Relaxed structures from a DFT study of these cases:
- an N vacancy with added F near the interface of HfO2 on GaN(0001)
- an N vacancy near the interface of HfO2 on GaN(0001)

They can include metastable forms and reference structures, such as a clean host or a free molecule. Learned potentials proposed many of the starting structures, and made any amorphous part.

A periodic cell (FGa75H4Hf36N74O73), relaxed in r2SCAN:
263
Lattice="11.4785 0 0 -0.4415 11.47 0 0.3635 -0.1144 23.3649" pbc="T T T"
N 6.726 0.428 0.073
N 8.938 2.61 0.061
N 5.781 3.385 0.073
N 2.57 3.99 0.112
N 10.974 4.74 0.146
N 4.901 6.383 0.097
N 1.847 7.044 0.146
N 10.261 7.885 0.082
N 0.999 10.264 0.107
N 0.574 1.601 0.156
N 8.017 5.642 0.249
N 7.009 8.642 0.191
N 4.175 9.355 0.201
N 3.667 0.99 0.336
N 9.334 10.938 0.306
Ga 4.373 4.573 0.709
Ga 0.563 8.442 0.694
Ga 8.824 9.089 0.697
Ga 2.806 10.604 0.743
Ga 8.488 0.853 0.776
Ga 10.727 2.92 0.787
Ga 7.547 3.794 0.772
Ga 1.262 5.276 0.789
Ga 9.837 6.123 0.814
Ga 5.85 10.086 0.824
Ga 5.394 1.632 0.855
Ga 2.246 2.213 0.878
Ga 6.638 6.866 0.924
Ga 3.573 7.617 0.876
Ga -0.336 11.401 0.969
N 8.472 0.763 2.744
N 7.575 3.815 2.747
N 4.446 4.569 2.706
N 0.516 8.395 2.701
N 8.886 9.14 2.703
N 2.734 10.675 2.737
N 5.377 1.54 2.792
N 2.268 2.254 2.817
N 10.679 2.999 2.769
N 1.359 5.319 2.756
N 9.776 6.103 2.766
N 6.674 6.856 2.828
N 3.587 7.622 2.81
N 5.836 9.98 2.78
N -0.374 11.421 2.867
Ga 6.714 0.276 3.417
Ga 3.608 0.981 3.404
Ga 8.906 2.535 3.4
Ga 5.796 3.332 3.389
Ga 2.699 4.053 3.385
Ga 11.081 4.797 3.389
Ga 8.022 5.586 3.419
Ga 4.901 6.324 3.401
Ga 1.802 7.105 3.382
Ga 10.221 7.895 3.361
Ga 7.137 8.666 3.393
Ga 4.065 9.431 3.374
Ga 0.987 10.149 3.401
Ga 9.314 10.912 3.401
Ga 0.505 1.749 3.458
N 5.797 3.301 5.349
N 2.708 4.048 5.346
N 4.929 6.328 5.344
N 10.204 7.873 5.33
N 4.055 9.422 5.33
N 6.704 0.239 5.362
N 3.597 0.984 5.362
N 0.501 1.752 5.404
N 8.899 2.52 5.366
N 11.085 4.802 5.355
N 8.015 5.579 5.372
N 1.82 7.104 5.365
N 7.133 8.64 5.354
N 0.956 10.162 5.356
N 9.331 10.916 5.36
Ga 3.631 7.634 5.914
Ga 8.467 0.729 6.003
Ga 5.368 1.503 5.974
Ga 2.276 2.265 6.001
Ga 10.657 3.03 6.031
Ga 7.568 3.791 5.992
Ga 4.464 4.561 5.994
Ga 1.37 5.294 5.966
Ga 9.782 6.091 6.002
Ga 6.687 6.859 5.995
Ga 0.471 8.394 5.958
Ga 8.891 9.14 6.015
Ga 5.817 9.92 5.985
Ga 2.718 10.667 5.997
Ga 11.099 11.426 6.005
N 5.368 1.478 7.919
N 7.563 3.775 7.947
N 4.453 4.561 7.944
N 3.645 7.632 7.864
N 0.466 8.369 7.923
N 5.812 9.904 7.935
N 8.47 0.703 7.954
N 2.274 2.275 7.955
N 10.668 3.027 8.001
N 1.37 5.312 7.954
N 9.777 6.077 7.964
N 6.679 6.856 7.958
N 8.898 9.131 7.975
N 2.7 10.652 7.952
N 11.105 11.417 7.965
Ga 1.856 7.123 8.237
Ga 5.774 3.266 8.543
Ga 6.695 0.206 8.577
Ga 3.599 0.981 8.554
Ga 0.525 1.724 8.603
Ga 8.884 2.483 8.575
Ga 2.699 4.057 8.631
Ga 8.002 5.571 8.571
Ga 4.909 6.334 8.579
Ga 10.196 7.848 8.648
Ga 7.127 8.646 8.625
Ga 4.056 9.406 8.577
Ga 0.933 10.128 8.612
Ga 9.351 10.905 8.64
Ga 11.088 4.825 8.664
F 2.174 7.437 10.119
N 6.699 0.198 10.522
N 3.598 0.975 10.482
N 8.857 2.443 10.54
N 5.741 3.254 10.471
N 7.958 5.545 10.514
N 4.064 9.441 10.537
N 0.544 1.702 10.573
N 2.658 4.101 10.586
N 11.044 4.784 10.648
N 4.881 6.324 10.553
N 10.152 7.816 10.603
N 7.106 8.656 10.579
N 0.914 10.034 10.555
N 9.363 10.898 10.603
Ga 7.506 3.745 11.023
Ga 5.372 1.471 11.132
Ga 10.641 2.966 11.059
Ga 6.691 6.86 11.131
Ga 2.667 10.664 11.113
Ga 8.438 0.645 11.182
Ga 2.328 2.261 11.151
Ga 4.453 4.52 11.218
Ga 3.784 7.71 11.243
Ga 9.676 6.048 11.311
Ga 0.395 8.265 11.321
Ga 8.867 9.126 11.342
Ga 5.797 9.954 11.279
Ga 11.136 11.368 11.264
Ga 1.322 5.371 11.436
O 5.42 1.252 12.94
O 10.568 2.794 12.925
O 7.495 3.636 12.875
H 8.855 9.205 12.891
O 2.538 10.883 12.92
O 2.498 2.132 13.048
O 4.832 4.231 13.028
O 6.41 6.864 12.962
O 3.407 7.834 13.047
O 0.321 0.066 13.111
O 8.314 0.597 13.11
O 9.183 6.185 13.082
O 0.547 8.65 13.13
O 5.633 9.896 13.131
O 2.22 5.083 13.159
Hf 1.562 6.973 13.841
Hf 8.789 2.466 13.906
Hf 0.661 1.943 13.979
Hf 3.949 0.81 14.074
Hf 6.541 5.084 14.085
Hf 5.208 8.056 14.202
Hf 1.153 10.179 14.402
Hf 3.549 4.398 14.605
O 11.441 5.93 14.661
O 4.784 6.115 14.676
Hf 6.954 11.092 14.703
O 8.766 4.132 15.028
Hf 9.435 6.157 15.022
O 6.886 8.989 14.98
O 1.533 3.353 15.223
O 2.926 10.654 15.317
O 1.337 0.698 15.369
O 10.391 1.938 15.373
O 5.583 0.375 15.511
O 7.73 1.704 15.535
O 3.916 2.374 15.513
O 2.43 5.969 15.471
O 1.493 8.257 15.494
O 7.423 6.293 15.594
O 5.812 4.065 15.69
O 11.173 9.976 15.772
O 8.611 10.757 15.876
O 4.281 8.494 16.072
Hf 0.724 4.915 16.299
O 9.67 7.851 16.281
Hf 10.979 0.239 16.614
Hf 5.964 2.221 16.691
Hf 7.909 8.906 16.671
O 9.997 5.16 16.812
Hf 9.339 3.091 16.898
Hf 4.208 10.474 16.863
Hf 2.987 7.226 16.977
Hf 2.505 2.243 17.127
O 6.283 10.216 17.104
Hf -0.018 8.555 17.208
O 2.536 4.347 17.259
O 4.66 5.938 17.319
Hf 6.667 5.529 17.422
O 7.467 3.489 17.508
O 0.663 6.535 17.546
O 11.455 3.547 17.571
O 3.549 0.534 17.797
O 0.927 1.152 17.782
O 6.916 7.56 17.915
O 2.016 8.912 17.892
O 9.858 1.428 18.003
O 4.411 2.837 18.146
O 10.705 10.233 18.185
O 6.113 0.917 18.329
O 8.419 5.831 18.75
O 8.242 9.608 18.668
Hf 3.824 4.773 18.798
Hf 10.394 5.654 18.8
O 4.46 9.83 18.825
O 3.039 6.736 19.058
O 10.408 7.684 19.108
Hf 6.42 10.584 19.142
Hf 11.501 2.307 19.231
O 2.071 2.953 19.344
O 5.854 4.873 19.254
O 10.042 3.773 19.592
Hf 4.359 1.131 19.664
Hf 7.965 7.615 19.709
Hf 2.874 8.954 19.715
Hf 9.697 10.523 19.922
O 8.389 0.212 20.407
O 11.406 0.616 20.375
O 6.485 8.947 20.433
O 2.43 10.747 20.404
O 5.757 0.061 20.743
O 5.568 2.515 20.71
O 1.289 5.216 20.862
O 1.379 7.951 20.855
O 3.875 4.738 20.952
O 10.013 5.953 21.03
O 9.075 8.796 21.003
O 4.034 7.946 21.1
Hf 6.143 4.432 21.162
O 6.916 6.478 21.16
O 11.217 9.884 21.202
O 2.928 1.548 21.275
O 11.626 2.914 21.296
O 7.932 3.459 21.257
Hf 10.863 7.855 21.287
Hf 2.1 3.409 21.428
Hf 2.647 6.481 21.442
Hf 7.13 1.359 21.495
Hf 1.466 -0.035 21.617
Hf 9.963 3.992 21.648
Hf 5.808 8.04 22.033
H 8.266 5.773 22.625
H 3.994 0.987 22.684
H 9.792 10.837 22.658

A periodic cell (FGa75H4Hf36N74O73, charge +2), relaxed in r2SCAN:
263
Lattice="11.4785 0 0 -0.4415 11.47 0 0.3635 -0.1144 23.3649" pbc="T T T"
N 8.915 2.609 0.019
N 5.775 3.422 0.04
N 6.724 0.434 0.066
N 0.574 1.623 0.114
N 2.558 4.015 0.118
N 10.949 4.741 0.113
N 4.871 6.413 0.124
N 10.267 7.882 0.074
N 0.99 10.275 0.11
N 8.005 5.655 0.249
N 1.844 7.056 0.206
N 7.015 8.65 0.202
N 4.163 9.362 0.202
N 3.652 1.01 0.303
N 9.331 10.945 0.294
Ga 4.367 4.593 0.719
Ga 0.55 8.456 0.717
Ga 8.834 9.091 0.696
Ga 2.794 10.62 0.742
Ga 8.483 0.858 0.779
Ga 5.387 1.654 0.823
Ga 10.698 2.926 0.76
Ga 7.546 3.805 0.758
Ga 1.232 5.282 0.809
Ga 9.823 6.125 0.81
Ga 5.847 10.101 0.835
Ga 2.234 2.227 0.878
Ga 6.638 6.87 0.943
Ga 3.56 7.638 0.934
Ga -0.343 11.421 0.954
N 8.455 0.765 2.74
N 7.557 3.816 2.733
N 4.428 4.576 2.711
N 0.499 8.402 2.715
N 8.873 9.144 2.701
N 2.72 10.684 2.735
N 5.359 1.548 2.766
N 2.251 2.26 2.812
N 10.657 3.001 2.752
N 1.334 5.32 2.77
N 9.759 6.104 2.765
N 6.655 6.86 2.841
N 3.568 7.63 2.85
N 5.818 9.983 2.784
N -0.389 11.43 2.853
Ga 6.694 0.285 3.41
Ga 3.596 0.989 3.399
Ga 0.485 1.754 3.449
Ga 8.883 2.537 3.392
Ga 5.779 3.333 3.383
Ga 2.68 4.057 3.389
Ga 11.055 4.794 3.393
Ga 8.003 5.583 3.417
Ga 4.884 6.327 3.418
Ga 1.776 7.108 3.4
Ga 10.202 7.898 3.363
Ga 7.124 8.672 3.398
Ga 4.047 9.442 3.391
Ga 0.968 10.159 3.401
Ga 9.3 10.915 3.396
N 5.771 3.299 5.346
N 10.18 7.874 5.334
N 4.029 9.418 5.343
N 6.676 0.24 5.357
N 3.576 0.984 5.362
N 0.477 1.747 5.399
N 8.864 2.516 5.359
N 2.68 4.045 5.356
N 11.056 4.797 5.367
N 7.984 5.573 5.371
N 4.902 6.324 5.361
N 1.79 7.098 5.388
N 7.111 8.639 5.361
N 0.93 10.16 5.359
N 9.308 10.915 5.357
Ga 3.602 7.629 5.925
Ga 8.44 0.722 5.997
Ga 5.347 1.505 5.978
Ga 2.25 2.258 5.995
Ga 10.621 3.013 6.012
Ga 7.537 3.788 5.994
Ga 4.441 4.553 5.992
Ga 1.342 5.287 5.971
Ga 9.746 6.097 5.986
Ga 6.661 6.857 5.998
Ga 0.443 8.394 5.968
Ga 8.87 9.141 6.018
Ga 5.792 9.921 5.981
Ga 2.692 10.666 5.992
Ga 11.071 11.421 6.002
N 5.345 1.48 7.931
N 3.606 7.615 7.885
N 0.434 8.363 7.948
N 5.777 9.899 7.932
N 2.67 10.64 7.949
N 8.439 0.685 7.953
N 2.244 2.259 7.965
N 10.615 2.994 7.984
N 7.522 3.769 7.959
N 4.419 4.546 7.951
N 1.33 5.292 7.995
N 9.727 6.086 7.95
N 6.643 6.847 7.967
N 8.877 9.128 7.986
N 11.073 11.407 7.97
Ga 1.82 7.116 8.246
Ga 3.58 0.959 8.541
Ga 6.667 0.196 8.576
Ga 0.487 1.712 8.59
Ga 8.829 2.462 8.571
Ga 5.737 3.267 8.573
Ga 2.685 4.028 8.61
Ga 10.999 4.795 8.576
Ga 7.966 5.563 8.575
Ga 4.876 6.316 8.583
Ga 7.098 8.646 8.605
Ga 4.024 9.394 8.566
Ga 0.908 10.13 8.611
Ga 10.163 7.84 8.661
Ga 9.321 10.902 8.654
F 2.086 7.295 10.174
N 6.669 0.182 10.524
N 3.592 0.938 10.467
N 8.785 2.418 10.546
N 5.687 3.268 10.519
N 7.931 5.538 10.528
N 4.023 9.401 10.527
N 0.503 1.703 10.567
N 2.655 4.043 10.645
N 10.906 4.743 10.563
N 4.845 6.285 10.559
N 10.129 7.799 10.641
N 7.079 8.658 10.554
N 0.898 10.062 10.569
N 9.339 10.898 10.636
Ga 10.556 2.916 11.042
Ga 7.464 3.741 11.048
Ga 5.354 1.461 11.124
Ga 1.181 5.094 11.097
Ga 6.652 6.865 11.079
Ga 2.67 10.645 11.137
Ga 8.39 0.625 11.229
Ga 2.307 2.163 11.151
Ga 3.758 7.676 11.221
Ga 8.813 9.125 11.347
Ga 5.764 9.936 11.261
Ga 11.107 11.391 11.295
Ga 4.449 4.519 11.358
Ga 9.614 6.049 11.373
Ga 0.299 8.39 11.368
O 0.93 6.553 12.097
O 5.454 1.339 12.933
O 10.512 2.822 12.91
O 7.446 3.656 12.909
O 6.44 6.921 12.91
H 8.834 9.168 12.899
O 2.489 1.976 12.999
O 3.431 7.69 13.038
O 2.654 10.831 12.953
O 0.371 0.122 13.146
O 5.613 9.89 13.102
O 8.309 0.602 13.172
O 4.612 4.417 13.207
O 9.072 6.092 13.179
O 0.583 8.801 13.154
Hf 8.762 2.472 13.94
Hf 1.566 7.148 13.928
Hf 0.66 2.072 13.977
Hf 3.998 0.883 14.062
Hf 6.793 5.264 14.081
Hf 5.229 8.135 14.174
Hf 1.167 10.325 14.391
O 1.543 3.743 14.623
O 0.04 6.02 14.681
O 5.145 6.242 14.838
Hf 7.053 11.07 14.837
O 6.938 8.973 14.961
O 8.754 4.167 15.073
Hf 9.572 6.121 15.11
Hf 3.991 4.52 15.175
O 10.351 1.922 15.334
O 2.589 6.045 15.33
O 2.889 10.805 15.384
O 5.642 0.372 15.533
O 1.364 0.981 15.509
O 1.507 8.371 15.53
O 7.795 1.713 15.647
O 3.982 2.363 15.592
O 5.983 4.073 15.705
O 7.603 6.39 15.725
O 11.239 10.084 15.789
O 4.253 8.527 16.034
O 8.665 10.69 15.964
Hf 0.857 4.808 16.198
O 9.773 7.816 16.372
Hf 11.011 0.282 16.664
Hf 7.883 8.731 16.693
Hf 6.012 2.166 16.768
O 10.235 5.006 16.821
Hf 9.354 3.059 16.935
Hf 4.238 10.454 16.855
O 2.67 4.181 16.989
Hf 2.957 7.239 16.992
O 6.331 10.172 17.072
Hf 2.474 2.06 17.174
O 0.32 3.158 17.23
O 4.564 5.708 17.155
Hf 0.059 8.611 17.213
Hf 6.647 5.496 17.43
O 0.834 6.503 17.402
O 7.508 3.498 17.591
O 3.6 0.469 17.868
O 2.069 8.925 17.929
O 1.027 0.897 18.009
O 9.895 1.433 18.035
O 6.748 7.52 17.974
O 4.436 2.768 18.202
O 10.667 10.222 18.173
O 6.191 0.874 18.342
O 8.502 5.964 18.624
Hf 10.454 5.786 18.744
O 8.248 9.477 18.669
Hf 3.752 4.667 18.799
O 4.512 9.817 18.825
O 3.102 6.677 18.988
O 10.793 7.736 19.108
Hf 6.468 10.525 19.133
Hf 11.572 2.277 19.193
O 5.8 4.902 19.237
O 2.053 3.187 19.284
O 10.19 3.834 19.355
Hf 4.415 1.042 19.716
Hf 7.862 7.581 19.782
Hf 2.932 8.934 19.752
Hf 9.729 10.465 19.916
O 8.429 0.147 20.379
O 11.379 0.614 20.413
O 6.494 8.949 20.503
O 2.533 10.721 20.493
O 5.624 2.457 20.718
O 5.83 0.008 20.761
O 10.027 5.956 20.921
O 1.505 7.957 20.937
O 9.139 8.688 20.936
O 3.883 4.681 20.959
O 1.309 5.276 20.989
O 2.88 1.589 21.139
O 4.102 7.875 21.053
O 11.61 2.934 21.221
O 7.985 3.467 21.166
Hf 6.141 4.378 21.153
O 6.89 6.432 21.197
O 11.258 9.853 21.181
Hf 10.966 7.822 21.276
Hf 7.204 1.316 21.482
Hf 2.086 3.441 21.465
Hf 1.474 -0.047 21.605
Hf 9.984 4.013 21.556
Hf 2.729 6.468 21.56
Hf 5.792 8.043 22.111
H 8.242 5.778 22.625
H 9.779 10.865 22.646
H 3.987 0.997 22.653

A periodic cell (FGa75H4Hf36N74O73), relaxed in r2SCAN:
263
Lattice="11.4785 0 0 -0.4415 11.47 0 0.3635 -0.1144 23.3649" pbc="T T T"
N 6.725 0.413 0.074
N 8.956 2.597 0.071
N 5.784 3.363 0.073
N 2.57 3.968 0.104
N 10.987 4.722 0.14
N 4.904 6.366 0.104
N 1.841 7.019 0.128
N 10.257 7.867 0.096
N 1.002 10.246 0.106
N 0.573 1.581 0.175
N 7.008 8.627 0.202
N 4.173 9.338 0.208
N 8.022 5.628 0.263
N 9.336 10.918 0.326
N 3.673 0.968 0.362
Ga 4.377 4.556 0.713
Ga 0.564 8.423 0.699
Ga 8.824 9.069 0.723
Ga 8.49 0.839 0.774
Ga 10.739 2.908 0.81
Ga 7.552 3.779 0.773
Ga 1.27 5.257 0.795
Ga 9.847 6.103 0.827
Ga 5.848 10.071 0.836
Ga 2.803 10.585 0.76
Ga 5.398 1.614 0.868
Ga 2.251 2.194 0.889
Ga 6.639 6.85 0.935
Ga 3.564 7.594 0.876
Ga -0.329 11.378 0.986
N 8.479 0.754 2.744
N 7.585 3.806 2.748
N 4.45 4.561 2.713
N 0.524 8.382 2.703
N 8.896 9.124 2.725
N 5.387 1.53 2.8
N 2.276 2.249 2.828
N 10.689 2.996 2.786
N 1.367 5.309 2.758
N 9.792 6.092 2.783
N 6.678 6.844 2.84
N 3.588 7.609 2.807
N 5.838 9.966 2.791
N 2.735 10.657 2.755
N -0.364 11.404 2.883
Ga 6.723 0.264 3.421
Ga 3.616 0.969 3.404
Ga 8.913 2.527 3.404
Ga 5.805 3.325 3.389
Ga 2.703 4.051 3.405
Ga 11.1 4.793 3.419
Ga 8.033 5.578 3.425
Ga 4.899 6.321 3.417
Ga 1.807 7.095 3.397
Ga 10.24 7.885 3.391
Ga 7.142 8.654 3.404
Ga 4.067 9.409 3.393
Ga 0.99 10.124 3.429
Ga 9.318 10.903 3.408
Ga 0.514 1.738 3.463
N 5.815 3.298 5.345
N 4.058 9.398 5.349
N 6.715 0.231 5.363
N 3.609 0.98 5.358
N 0.509 1.745 5.406
N 8.912 2.517 5.371
N 2.71 4.057 5.368
N 11.114 4.809 5.389
N 8.031 5.58 5.378
N 4.927 6.336 5.362
N 1.829 7.1 5.359
N 10.239 7.873 5.369
N 7.147 8.636 5.362
N 0.96 10.136 5.387
N 9.336 10.914 5.365
Ga 8.474 0.727 6.008
Ga 5.381 1.5 5.964
Ga 2.286 2.261 5.987
Ga 10.672 3.031 6.032
Ga 7.583 3.793 5.993
Ga 4.482 4.558 5.987
Ga 1.397 5.336 6.039
Ga 9.796 6.092 6.02
Ga 6.693 6.856 5.996
Ga 3.599 7.616 5.983
Ga 0.522 8.355 6.05
Ga 8.907 9.137 6.021
Ga 5.821 9.911 5.985
Ga 2.728 10.661 5.991
Ga 11.106 11.418 6.001
N 5.388 1.481 7.907
N 2.286 2.261 7.938
N 7.588 3.786 7.948
N 4.489 4.55 7.931
N 3.625 7.619 7.922
N 5.818 9.906 7.932
N 2.712 10.661 7.94
N 8.477 0.71 7.963
N 10.679 3.033 8.006
N 1.408 5.35 8.021
N 9.795 6.086 7.991
N 6.697 6.857 7.956
N 0.526 8.343 8.024
N 8.908 9.141 7.981
N 11.104 11.429 7.96
Ga 3.623 0.98 8.531
Ga 5.806 3.261 8.536
Ga 6.698 0.206 8.575
Ga 0.537 1.733 8.588
Ga 8.895 2.492 8.574
Ga 2.731 4.043 8.566
Ga 11.12 4.832 8.647
Ga 8.016 5.581 8.585
Ga 4.926 6.333 8.571
Ga 7.131 8.648 8.612
Ga 4.057 9.402 8.565
Ga 0.945 10.152 8.581
Ga 9.358 10.915 8.643
Ga 10.215 7.868 8.653
Ga 1.917 7.128 8.762
N 6.687 0.18 10.521
N 3.646 0.959 10.456
N 8.862 2.454 10.546
N 5.797 3.238 10.464
N 2.77 3.992 10.514
N 7.971 5.575 10.536
N 4.877 6.323 10.534
N 4.013 9.392 10.516
N 0.914 10.188 10.53
N 0.56 1.748 10.565
N 10.118 7.879 10.614
N 7.079 8.667 10.563
N 9.366 10.925 10.616
N 11.078 4.786 10.653
Ga 7.533 3.77 11.047
Ga 3.434 7.591 10.995
Ga 2.38 2.193 11.135
Ga 10.629 2.97 11.067
Ga 6.641 6.884 11.128
Ga 2.709 10.673 11.104
Ga 8.415 0.653 11.174
Ga 5.393 1.472 11.154
Ga 4.529 4.521 11.158
Ga 5.733 9.918 11.242
Ga 11.555 0.006 11.287
Ga 1.398 4.985 11.338
Ga 9.689 6.094 11.322
Ga 0.224 8.621 11.313
Ga 8.793 9.162 11.342
F 0.743 6.755 11.897
O 10.598 2.811 12.932
O 7.522 3.681 12.912
H 8.8 9.245 12.894
O 2.499 11.008 12.877
O 5.373 1.285 12.96
O 2.502 2.309 13.014
O 4.852 4.251 12.981
O 2.15 5.144 13.045
O 6.394 6.931 12.97
O 3.32 7.808 12.952
O 8.299 0.62 13.094
O 9.202 6.224 13.091
O 0.552 8.773 13.122
O 5.598 9.937 13.098
O 0.315 0.121 13.15
Hf 8.809 2.478 13.915
Hf 1.527 7.049 13.869
Hf 0.707 1.96 14.008
Hf 6.516 5.151 14.078
Hf 5.077 8.077 14.121
Hf 3.915 0.835 14.15
Hf 1.223 10.237 14.407
Hf 3.473 4.394 14.456
O 4.743 6.095 14.625
Hf 6.871 11.091 14.624
O 11.441 5.962 14.673
Hf 9.448 6.203 15.031
O 6.768 9.011 14.953
O 8.891 4.132 15.056
O 1.877 0.826 15.186
O 1.522 3.412 15.228
O 3.103 10.467 15.172
O 10.442 1.877 15.386
O 2.423 5.959 15.433
O 5.572 0.399 15.538
O 7.74 1.717 15.517
O 4 2.517 15.48
O 1.444 8.29 15.491
O 7.45 6.37 15.601
O 5.985 4.128 15.736
O 11.305 10.186 15.842
O 8.525 10.719 15.852
O 4.279 8.407 16.093
O 9.688 7.954 16.234
Hf 0.711 4.955 16.327
Hf 7.792 8.816 16.631
Hf 10.667 0.192 16.689
Hf 5.986 2.239 16.684
O 9.991 5.258 16.847
Hf 9.353 3.164 16.912
Hf 4.208 10.417 16.859
Hf 2.502 2.211 17.048
Hf 2.97 7.178 16.997
O 6.245 10.17 17.127
Hf -0.018 8.606 17.204
O 4.638 5.874 17.296
O 2.443 4.355 17.354
Hf 6.659 5.484 17.414
O 0.705 6.597 17.524
O 0.816 1.207 17.553
O 7.507 3.477 17.562
O 11.393 3.619 17.62
O 3.537 0.52 17.713
O 6.862 7.518 17.923
O 2.032 8.923 17.88
O 9.772 1.46 18.05
O 4.428 2.846 18.109
O 10.624 10.229 18.214
O 6.097 0.913 18.32
O 8.201 9.573 18.657
Hf 3.821 4.757 18.797
O 8.432 5.824 18.788
O 4.432 9.825 18.84
Hf 10.412 5.637 18.855
O 3.072 6.746 19.065
O 10.428 7.673 19.12
Hf 11.518 2.269 19.196
O 5.863 4.88 19.248
Hf 6.384 10.573 19.157
O 2.129 2.71 19.313
Hf 4.32 1.175 19.614
O 10.057 3.734 19.63
Hf 7.927 7.601 19.703
Hf 2.857 8.943 19.721
Hf 9.637 10.49 19.963
O 11.39 0.581 20.331
O 8.352 0.182 20.423
O 6.447 8.936 20.443
O 2.348 10.733 20.362
O 5.707 0.075 20.729
O 5.549 2.525 20.681
O 1.369 5.125 20.692
O 1.348 7.906 20.845
O 3.901 4.713 20.956
O 9.037 8.756 21.01
O 10.07 5.911 21.061
O 4.004 7.926 21.127
Hf 6.151 4.43 21.158
O 6.908 6.469 21.169
O 11.167 9.877 21.248
O 2.958 1.502 21.334
O 11.671 2.875 21.287
O 7.928 3.432 21.267
Hf 10.84 7.845 21.303
Hf 2.139 3.355 21.427
Hf 2.632 6.448 21.413
Hf 7.085 1.35 21.494
Hf 1.44 -0.044 21.621
Hf 9.982 3.937 21.666
Hf 5.791 8.026 22.054
H 8.284 5.757 22.637
H 3.991 0.958 22.708
H 9.809 10.8 22.679
